Computed values

| crystal | space group | case | method | remark | result | experimental value |
|---|---|---|---|---|---|---|
| zircon (ZrSiO₄) | - | (110) biaxial strain, ε_∥ = +2%, ε_⊥ = 0 | HSE06+BSE | - | binding energy E_b of the lowest-energy direct exciton 0.891 eV; photon energy of the first optically allowed exciton resonance 5.627 eV; real part of the complex refractive index at 589 nm with excitonic effects 2.046 | unstrained ZrSiO4 (zircon, I41/amd): refractive index 1.96 (at 589 nm, average over directions) |
| Mg2C3 | Pnnm | -2% biaxial strain in the (001) plane | HSE06+BSE | - | binding energy E_b of the lowest-energy direct exciton 0.713 eV; photon energy of the first optically allowed exciton resonance 3.050 eV; real part of the complex refractive index at 589 nm with excitonic effects 2.605 | - |
| C7H5P | Pc | -0.5% uniaxial strain along [010] | HSE06+BSE | doubtful: the cell may not be fully relaxed | binding energy E_b of the lowest-energy direct exciton 1.648 eV | - |
| C₇H₆FN₃O₄S₂ | P1, triclinic | -1.2% equibiaxial strain in (001) | HSE06+BSE | - | binding energy E_b of the lowest-energy direct exciton 1.646 eV; photon energy of the first optically allowed exciton resonance 3.272 eV; real part of the complex refractive index at 589 nm with excitonic effects 1.875 | - |
| Ca₂ZrO₄ | I4/mmm, tetragonal | using the Ca₂MoO₄ cell parameters | HSE06+BSE | - | binding energy E_b of the lowest-energy direct exciton 0.599 eV; real part of the complex refractive index at 589 nm with excitonic effects 2.117 | - |
| C5N4 | R3c | at 3 GPa | HSE06+BSE | - | binding energy E_b of the lowest-energy direct exciton 2.030 eV; photon energy of the first optically allowed exciton resonance 5.859 eV; real part of the complex refractive index at 589 nm with excitonic effects 1.759 | - |
| Pb₂H₇NS | Cc, monoclinic | - | G0W0+BSE | - | binding energy E_b of the lowest-energy direct exciton 0.377 eV; photon energy of the first optically allowed exciton resonance 2.717 eV; real part of the complex refractive index at 589 nm with excitonic effects 2.832 | - |
| ordered Hf₀.₅Zr₀.₅O₂ | Cmmm, orthorhombic | under +0.75% shear between [100] and [001] | HSE06+BSE | - | binding energy E_b of the lowest-energy direct exciton 0.449 eV; real part of the complex refractive index at 589 nm with excitonic effects 2.213 | - |
| BaB₂F₈ | P3̄m1, trigonal | - | HSE06+BSE | - | binding energy E_b of the lowest-energy direct exciton 1.720 eV; photon energy of the first optically allowed exciton resonance 8.553 eV; real part of the complex refractive index at 589 nm with excitonic effects 1.435 | - |
| NaLiSnTeO₆ | R3, rhombohedral | - | HSE06+BSE | - | binding energy E_b of the lowest-energy direct exciton 0.950 eV; photon energy of the first optically allowed exciton resonance 3.835 eV; spectral reflectance at 589 nm 9.808 %; refractive index n (λ = 589 nm) 1.912 | - |
| β-beryllium oxide | - | -1% [100] uniaxial strain | HSE06+BSE | - | binding energy E_b of the lowest-energy direct exciton 0.745 eV; photon energy of the first optically allowed exciton resonance 8.576 eV; real part of the complex refractive index at 589 nm with excitonic effects 1.753 | unstrained BeO (P63mc): refractive index 1.71 (average index); unstrained BeO (wurtzite, P63mc): exciton binding energy 175 meV |
| Zr₃GeO₈ | I4̄2m, tetragonal | under 4.5 GPa | HSE06+BSE | - | binding energy E_b of the lowest-energy direct exciton 0.558 eV; photon energy of the first optically allowed exciton resonance 5.625 eV; real part of the complex refractive index at 589 nm with excitonic effects 2.229 | - |